1. lithium metal (space group I4/mmm, tetragonal): HSE06 K$_{0}$ 13 GPa; vs measured: Li (bcc, Im-3m): bulk modulus = 11.8 GPa